Simulation summary

According to DFT (PBEsol), monoclinic CoNi$_3$In$_2$ [Cm, No. 8] has a crystallographic density D$_x$ of 9.514 g/cc, a mean NN distance of 2.518 Å, a lattice constant a of 11.58 Å, a length of lattice vector b of 3.744 Å, a lattice parameter c of 7.485 Å and a β (conventional cell) of 91.64 °.
At the revTPSS level, cubic MgAu$_2$Al [Fm$\bar{3}$m, No. 225] shows a density of states within about 0.2 eV of the Fermi energy of 0.256 states/eV per atom and a mean carrier speed at the Fermi energy of 13.38 10⁵ m/s.
According to DFT (PBEsol), monoclinic Mg$_3$CdZn$_2$S$_6$ [Cm, No. 8] has a directionally averaged hole effective mass (harmonic mean) of 0.620 m_0.
At the DFT (PBEsol) level, triclinic Li$_2$ZnBr$_2$I$_2$ [P1, No. 1] (+2% uniaxial strain parallel to [010]) shows an average volume per atom of 30 Å^3/atom.
According to DFT (PBEsol), rhombohedral MgIn$_2$SiO$_6$ [R$\bar{3}$, No. 148] has a frequency of the lowest Γ-point optical mode (negative values denote imaginary frequencies) of 101.7 cm^-1, an orientationally averaged electronic relative permittivity ε$_r$,∞ of 4.351, a polarization-averaged long-wavelength refractive index of 2.086 and an optical anisotropy Δn (n$_e$ − n$_o$) of -0.056.
According to r2SCAN meta-GGA, hexagonal CaCdPH [P6$_3$mc, No. 186] has an average volume per atom of 19 Å^3/atom.
At the r2SCAN meta-GGA level, Hf2TlC [P63/mmc] shows a lattice constant a of 3.329 Å, a lattice parameter c of 14.74 Å, a crystallographic density D$_x$ of 13.46 g/cc and a mean NN distance of 2.485 Å. In the lab, it shows a = 3.32, c = 14.62 Å (MAX phase) and a density of 13.65 g/cm³ (M2AX (211 MAX phase), theoretical density from lattice parameters).
According to PET-OMat-S (machine-learned potential), tetragonal AuAg [I4$_1$/amd, No. 141] (Fddd symmetry before relaxation) has a C$_{44}$ of 33.82 GPa, an energy per atom referenced to the I41/amd structure of 0.000 meV/atom, a Poisson's ratio (Hill) of 0.401, a v$_L$ (polycrystal) of 3.172 km/s, a polycrystalline transverse sound velocity of 1.288 km/s and a Debye temperature from elastic constants of 166.1 K.